Cl at the (114)[1-10] Σ9 STGB of bcc Mo, interstitial segregant, 1.19 atoms/nm² of boundary by LAK + Landauer transport (remark: the same calculation in r2SCAN missed its lab check on pure metals' clean boundaries) => segregation-induced change in GB specific resistance 0.117 fΩ m², RA 1.07 fΩ m², mean electron reflection probability 56.0 %, G/A (Landauer) 0.5216 ×10¹⁵ S/m²
S guest atom in an interstitial hole of the asymmetric 70° (10 -6 -4 1)/(8 -6 -2 -9) grain boundary of A3 (hcp) Ru, site at rank 11 of 76 in descending stability according to a machine-learned interatomic potential, solute atoms per area 0.99 nm⁻² by LAK + Landauer transport (remark: the same calculation in r2SCAN missed its lab check on pure metals' clean boundaries) => segregation-induced change in GB specific resistance 0.066 fΩ m², RA 0.831 fΩ m², mean electron reflectivity seen from the (10 -6 -4 1) grain 54.0 %, mean electron reflectivity seen from the (8 -6 -2 -9) grain 59.5 %, G/A (Landauer) 0.6830 ×10¹⁵ S/m²